TiNiGeSi [Pmn21]
functional: RPA@r2SCAN
heat of formation: -0.33 eV per atom

Sc3Ag2In [P4/mmm], on the lattice of Sc3Zn2In
functional: PBEsol
DOS near E$_{F}$ (about ±0.2 eV): 0.865 states/eV per atom
isotropic shear modulus μ (Hill approximation): 37.31 GPa
modulus of elasticity (Hill average): 100.1 GPa
second-order elastic constant C$_{11}$: 134.0 GPa
second-order elastic constant C$_{12}$: 82.02 GPa
second-order elastic constant C$_{13}$: 98.20 GPa

BaP$_{2}$O$_{6}$ [#15]
functional: rSCAN
remark: doubtful: it includes the strain energy of another functional's geometry
heat of formation: -2.66 eV per atom

Bi2Te3-type In$_{2}$Te$_{3}$ [#166], 2 GPa
functional: r2SCAN+D3(BJ)
ΔV/V: -4.933 %

V$_{12}$Cu$_{3}$Ni [#139], constrained to the Ti$_{12}$Cu$_{3}$Ni lattice
functional: LDA
calculated E$_{gap}$: 0.00 eV

C$_{10}$H$_{15}$N$_{3}$S$_{8}$ [#1]
functional: rVV10
heat of formation: -0.06 eV per atom

Ba$_{2}$RuN$_{2}$ [#139]
functional: PBEsol
bulk modulus B$_{0}$: 63 GPa

V$_{2}$Ir [#139]
functional: LDA
Debye temperature from elastic constants: 397.1 K

RbMgAs [#129]
functional: rSCAN
V/N: 28.7 A^3/atom

Cd5PbS5Te [P3m1]
functional: PBEsol
heat of formation: -0.49 eV per atom

alpha-CV$_{2}$, +2% [100] uniaxial strain, lateral dimensions fixed
functional: PBEsol
calculated E$_{gap}$: 0.00 eV
experiment: unstrained VC0.5 (alloy, orthorhombic, Pbcn): band gap = 0 eV (a metal, no gap)

Ti$_{4}$AlGeC$_{2}$ [#187]
functional: r²SCAN
second-order elastic constant C$_{33}$: 303.2 GPa
second-order elastic constant C$_{44}$: 124.9 GPa
ν$_{H}$: 0.191
aggregate compressional wave velocity V$_{P}$: 8.107 km/s
polycrystalline transverse sound velocity: 5.013 km/s
Debye temperature from elastic constants: 690.0 K

WP [#141]
functional: r²SCAN
heat of formation: 0.00 eV per atom

SrMnGa [P4/nmm]
functional: SevenNet-0 (machine-learned potential)
bulk modulus B$_{0}$: 31 GPa

SiH$_{3}$Br [#36]
functional: MACE-MPA-0+D3(BJ) (machine-learned potential)
heat of formation: -0.37 eV per atom

C$_{16}$H$_{8}$N$_{2}$ [#2], 2 GPa
functional: r2SCANh
calculated E$_{gap}$: 1.93 eV

NaS$_{2}$TaO$_{7}$ [#63]
functional: r2SCAN+D3(BJ)
calculated lowest direct bandgap: 3.073 eV

C5Cl3MnO5Sn [P21/c], +2% biaxial strain in the (001) plane, other dimensions held
functional: r2SCAN+rVV10
calculated E$_{gap}$: 3.87 eV

Fe$_{3}$Rh$_{4}$Si [#139]
functional: HSE06
DOS near E$_{F}$ (about ±0.4 eV): 0.270 states/eV per atom
largest on-site spin moment: 3.753 μB

AuAgCu$_{2}$In [#160]
functional: HSE06
remark: doubtful: it includes the strain energy of another functional's geometry
heat of formation: 0.08 eV per atom

ordered Cd$_{0.375}$Zn$_{0.625}$Se$_{0.5}$Te$_{0.5}$ [#160]
functional: LDA (VWN)
calculated E$_{gap}$: 0.00 eV

TaVSi6C8 [Pm], +3% uniaxial strain along [100]
functional: r²SCAN
maximum first-shell bond length around tantalum: 2.098 Å
average lateral strain: -0.490 %

In2B4AsPSb4 [Cm]
functional: PET-OMAD-S (machine-learned potential)
remark: without LO-TO splitting
highest-frequency Γ mode without LO–TO splitting: 678 cm^-1

Nb$_{3}$TiSi$_{2}$Sn$_{2}$ [#164], P$\bar{3}$m1 chemical order, 5% hetero-pairs
functional: r²SCAN
V/N: 19.1 A^3/atom

U$_{2}$CoS$_{5}$ [#15], (001) in-plane biaxial strain of +1.5%
functional: PBEsol
maximum first-shell bond length around sulfur: 2.732 Å
perpendicular strain ε$_{⊥}$ along the (001) normal: -1.117 %

CdB$_{2}$C$_{8}$N$_{8}$ [#164]
functional: rev-vdW-DF2
bulk modulus B$_{0}$: 17 GPa

VMoPt$_{8}$ [#83]
functional: r2SCAN+rVV10
V/N: 14.8 A^3/atom

RuAl$_{2}$ [#139], +2% [110] uniaxial strain
functional: PBEsol
V/N: 13.8 A^3/atom

LaMnAl$_{6}$ [#123], ferromagnetic (110) planes stacked antiferromagnetically
functional: HSE06
remark: doubtful: it includes the strain energy of another functional's geometry
energy difference ΔE with respect to the ferromagnetically initialised state: 197.3 meV per Mn atom

HfPd$_{8}$ [#139]
functional: PET-OMat-S (machine-learned potential)
isotropic shear modulus μ (Hill approximation): 56.28 GPa
modulus of elasticity (Hill average): 151.4 GPa
second-order elastic constant C$_{11}$: 261.1 GPa
second-order elastic constant C$_{12}$: 86.26 GPa
second-order elastic constant C$_{13}$: 142.4 GPa
second-order elastic constant C$_{33}$: 198.4 GPa

Ta$_{4}$IrPt$_{3}$Al$_{4}$ [#38], 10 GPa
functional: r²SCAN
calculated E$_{gap}$: 0.00 eV

Ga3Al5N7P [P3m1]
functional: PET-OMAD-S (machine-learned potential)
second-order elastic constant C$_{44}$: 82.03 GPa
ν$_{H}$: 0.274
H$_{V}$ (empirical estimate): 13.41 GPa
aggregate compressional wave velocity V$_{P}$: 8.229 km/s
polycrystalline transverse sound velocity: 4.594 km/s
Debye temperature from elastic constants: 671.3 K